4H-SiC(11-20) with 22.4 H per nm² adsorbed onto the initially bare surface, reaction H(g) → H(surface), A = 1.07 nm² per surface cell | rev-vdW-DF2//r2SCAN+rVV10 (remark: r2SCAN+rVV10 missed its lab check on metals; a rebuilt layer, which a real surface needn't reach) | mean ΔE_rxn from zero up to this coverage -3.19 eV
β-Si3N4(10-10) (4.5 NH2/nm², 4.5 NH/nm²) after F substitution of 0.8 NH2/nm², reaction NH2(surface) + 1/2 F2(g) → F(surface) + 1/2 N2(g) + H2(g), A = 1.32 nm² per surface cell | r2SCAN+rVV10 (remark: not checked against measurements) | mean ΔE_rxn from zero up to this coverage -2.98 eV